Computed values

Calculations on Zr3Ni4Ge2Si2 in Immm with HSE yield a density of states within about 0.4 eV of the Fermi level of 0.270 states/eV per atom.
With r²SCAN, we obtain for PdNi5 in P-62m a density of states within about 0.2 eV of the Fermi level of 1.455 states/eV per atom, a spin polarisation near the Fermi level of -81.79 % and a largest spin moment on one atom of 0.768 μB.
Calculations on Ti4CuAl in P4/mmm ((110) plane strained biaxially by +1.5%) with vdW-DF3-opt1 yield a density of states within about 0.2 eV of the Fermi level of 0.949 states/eV per atom.
Calculations on ZrHf2Al4 in I4/mmm with SevenNet-0 (machine-learned potential) (remark: without LO-TO splitting) yield a top optical phonon of 371 cm⁻¹.
With r²SCAN, we obtain for Zr3NbC2N2 in R-3m an energy of formation of -1.47 eV per atom.
With WC, we obtain for Pd3In7 in Im-3m (remark: doubtful) a density of states within about 0.4 eV of the Fermi level of 0.292 states/eV per atom.
With rSCAN, we obtain for MoAlO2 in R-3m a computed band gap of 0.00 eV.
With MACE-MPA-0 (machine-learned potential), we obtain for PtGe6S2Se5 in C2/m (at 1 gigapascals) a volume of 22.5 Å³ per atom.
Calculations on Sc2PdPt in P4/mmm with PET-OMat-S (machine-learned potential) yield a lowest optical phonon at the zone centre (negative if imaginary) of 28.43 cm⁻¹.
With WC, we obtain for CuGaSeTe in R3m (remark: doubtful: it includes the strain energy of another functional's geometry) an energy of formation of -0.19 eV per atom.
With GGA-PBEsol, we obtain for Au2SnSb2 in R-3m ((0001) plane strained biaxially by -3%) a volume of 23.3 Å³ per atom.
With GGA-PBEsol, we obtain for PbZrSe3 in Pnma a volume of 26.3 Å³ per atom.
With TASK, we obtain for C6HBr2N3O6 in C2 (at 1.5 gigapascals) a computed band gap of 2.92 eV.
With GFN1-xTB (tight binding), we obtain for In4GaP4Bi in R3m ((0001) plane strained biaxially by -3%) an energy relative to the unstrained cell of 16.51 meV/atom and a mean in-plane stress, positive in tension of -3.118 GPa.
Calculations on ordered MoSn0.5Si0.5 in R3m with PET-OMat-S (machine-learned potential) (remark: without LO-TO splitting) yield a top optical phonon of 366 cm⁻¹.
With GGA-PBEsol, we obtain for rock-salt NaF in Fm-3m (+0.8% biaxial strain in the (001) plane) a lowest optical phonon at the zone centre (negative if imaginary) of 229.1 cm⁻¹, a mean electronic relative permittivity of 1.880, a long-wavelength refractive index (mean over directions) of 1.371 and a birefringence (extraordinary less ordinary index) of -0.002. When unstrained NaF (rocksalt, Fm-3m) is measured, the electronic permittivity is 1.74 (long-wavelength electronic). When unstrained NaF (villiaumite, Fm-3m) is measured, the refractive index is 1.3258 (at 589 nm).
With SevenNet-l3i5 (machine-learned potential), we obtain for Rb2TiF5 in P4/mmm (remark: without LO-TO splitting) a top optical phonon of 527 cm⁻¹.
Calculations on Au2CuP in P4/mmm with WC (remark: doubtful) yield a mean Fermi velocity of 6.843 10⁵ m/s.
Calculations on MgIrRuFeC in Pmmm with r²SCAN+rVV10 (remark: not the ground state) yield a volume of 12.7 Å³ per atom.
With revM11, we obtain for SrMgSi in Pnma (uniaxial strain ε = -1% along [100]) (remark: doubtful) a computed band gap of 4.16 eV.
With PET-MAD-S 1.6 (machine-learned potential), we obtain for Ba2SrAg3In9 in Fmm2 a lowest optical phonon at the zone centre (negative if imaginary) of 36.83 cm⁻¹.
Calculations on YNiPb2 in Cmcm with MACE-MPA-0 (machine-learned potential) yield a lowest optical phonon at the zone centre (negative if imaginary) of -37.16 cm⁻¹.
Calculations on Nb2Pt3 in Immm with r²SCAN yield a density of states within about 0.2 eV of the Fermi level of 0.571 states/eV per atom.
With vdW-DF-cx, we obtain for MoGeO4 in P-421m a net moment of 0.25 μB per atom.